1. amorphous InGaZnO4 (a-InGaZnO4), In atom (bonded to 5 O; 3.09 Å from the defect) at an O vacancy (charge 0; the missing O was bonded to 2 In and 1 Ga; nearest metals In at 1.9 Å, In at 1.9 Å, Ga at 3.0 Å, In at 3.1 Å and Ga at 3.5 Å): LAK on r2SCAN geometries (remark: such values missed their lab check, which had only other elements; a learned potential made the glass) ¹¹⁵In quadrupole coupling C_Q (eQV_zz/h) 274 MHz